With r2SCAN+rVV10, we obtain for Ge(111), with one H on each top Ge atom, after replacing 4.8 H per nm² by Cl (1.25 nm² cell) (remark: from a provisional projection) a mean ICOHP for Cl-Ge pairs where the added Cl binds to 1 Ge of -6.25 eV and a mean chlorine–germanium bond order (ICOBI) for added chlorine bound to 1 Ge of 0.88.